Computed values

1. NpAgLi2O6 (space group C2/m, no. 12): r2SCAN shifted to the HSE06 gap (remark: Its Ag is formally divalent, but has no moment here. Opposed spins weren't tried, and may lie lower and have a far wider gap, so this state and its values may be false) calculated offset of the absorption onset above the band gap 0.30 eV, energy at which direct absorption first reaches 10 per micrometre 2.81 eV, linear absorption coefficient (direct transitions, 589 nm) 2.0 per μm, theoretical maximum power conversion efficiency of a 0.5 μm thick solar cell from direct absorption 18.6 %